{"formula": "tetragonal KN3", "sg": "P4/mmm", "xc": "RPA@r²SCAN", "formation energy [eV per atom]": 0.00, "measured": "KN3 (I4/mcm): formation enthalpy -0.33 kcal/mol, or -0.00358 eV/atom"}
{"formula": "monoclinic Ba2Al2O5", "sg": "C2/m", "xc": "PBEsol", "remark": "doubtful", "hole mass (harmonic mean over directions) [m_e]": 2.753}